First-principles data

Cd1 Cr1 F6 in R-3
functional: r2SCAN-L
net magnetic moment μ: 0.2 Bohr magnetons per atom

Mg2In2S3Te2 in P-3m1
functional: MACE-MPA-0+D3(BJ) (machine-learned potential)
second-order elastic constant C44: 10.82 GPa
VRH Poisson's ratio: 0.294

O4 Sr2 W1 in I4/mmm, +3% biaxial strain in the (100) plane
functional: DFT (PBEsol)
volume per atom: 14 A^3/atom

Cu2GaAlO4 in P-3m1
functional: revTPSS
volume per atom: 11 A^3/atom